Computed values

Formula	Space group	Case	Method	Remark	Result
Nb<sub>2</sub>Se<sub>8</sub>TaW	Pmm2	-	HSE06+D3(BJ)	-	density of states within about 0.4 eV of the Fermi energy 0.392 states/eV per atom
Cu<sub>3</sub>PtRuTa	Cm	Cm atomic arrangement with 33% mixed pairs	r2SCAN meta-GGA	-	density of states within about 0.4 eV of the Fermi energy 0.606 states/eV per atom; ΔE vs. R3m order 16.30 meV per atom
Cu<sub>2</sub>GeSTe<sub>3</sub>Zn	Amm2	pressurized to 3 GPa	r2SCAN meta-GGA	-	density of states within about 0.4 eV of the Fermi energy 0.286 states/eV per atom
ordered NbMo<sub>0.5</sub>W<sub>0.5</sub>Se<sub>4</sub>	Pm	+2% equibiaxial strain in (001), other strain components zero	rSCAN	doubtful: the cells may differ in a second way, such as a distortion that only some of them made, so their differences needn't come from the stated change	density of states within about 0.4 eV of the Fermi energy 0.404 states/eV per atom
Ba<sub>7</sub>Bi<sub>2</sub>GaO<sub>2</sub>	I4/mmm	-	r2SCAN meta-GGA	-	density of states within about 0.4 eV of the Fermi energy 0.458 states/eV per atom
ordered SnZnTe<sub>0.75</sub>Se<sub>1.25</sub>	Cmm2	Cmm2 atomic arrangement with 25% mixed pairs	vdW-DF	-	density of states within about 0.4 eV of the Fermi energy 0.098 states/eV per atom
Mo<sub>8</sub>NbW<sub>2</sub>	C2/m	biaxial ε<sub>∥</sub> = -1.6%, (010) plane	HSE06 hybrid DFT	-	density of states within about 0.4 eV of the Fermi energy 0.398 states/eV per atom; strain energy 15.32 meV per atom; half-trace of the in-plane stress tensor (compression negative) -9.992 GPa
FeNi<sub>12</sub>Pt<sub>3</sub>	P4/mmm	pressurized to 2 GPa	r2SCAN meta-GGA	-	density of states within about 0.4 eV of the Fermi energy 1.015 states/eV per atom; spin polarization near the Fermi level -68.23 %; maximum site-projected spin moment 3.126 μ_B
Br<sub>2</sub>Cu	Pa-3	-	DFT (PBEsol)	-	density of states within about 0.4 eV of the Fermi energy 0.984 states/eV per atom; spin polarization near the Fermi level -6.25 %
SSe<sub>7</sub>TaW<sub>3</sub>	P3m1	uniaxially strained by -1% along [11-20]	SCAN+rVV10	-	density of states within about 0.4 eV of the Fermi energy 0.202 states/eV per atom
Hf4ZrTi3O4	Cm	+1.6% biaxial strain in the (010) plane	DFT (PBEsol)	-	density of states within about 0.4 eV of the Fermi energy 0.393 states/eV per atom; strain energy 7.883 meV per atom; half-trace of the in-plane stress tensor (compression negative) 5.701 GPa
Co2Ru4Ni6Cu3	C2/m	-2.25% uniaxial strain along [010], other dimensions held	HSE12	doubtful: the cell isn't fully relaxed	density of states within about 0.4 eV of the Fermi energy 0.348 states/eV per atom; spin polarization near the Fermi level 1.16 %; maximum site-projected spin moment 2.404 μ_B; strain energy 5.299 meV per atom; uniaxial stress (tension positive) -6.577 GPa